Calculated properties

| compound | space group | system | functional | remark | result |
|---|---|---|---|---|---|
| alpha-quartz O2Si | P3221, No. 154 | gold at an interstitial site (Au_{i}), in its lowest form at each charge | DD-r2SCAN | not checked against measurements | lowest principal value of the elastic dipole (positive if it expands the crystal) (charge +1, Fermi level at the valence band top) 3.4 eV; middle principal value of the elastic dipole (positive if it expands the crystal) (charge +1, Fermi level at the valence band top) 4.0 eV; highest principal value of the elastic dipole (positive if it expands the crystal) (charge +1, Fermi level at the valence band top) 7.9 eV |
| indium gallium zinc oxide InGaZnO4 | P2/m, No. 10 | antimony replacing gallium (Sb_{Ga}), with its cations ordered, net spin 0 μB at charge +2 and 1 μB at charge +1 | r2SCAN meta-GGA | one charge is never the lowest (negative U); from an extrapolated curve; such barriers missed their lab check, and real ones can be far lower | classical capture barrier from the configuration-coordinate curves (electron capture at charge +2) 0.14 eV; Marcus capture barrier (electron capture at charge +2) 0.18 eV; classical capture barrier from the configuration-coordinate curves (hole capture at charge +1) 0.05 eV; Marcus capture barrier (hole capture at charge +1) 0.14 eV |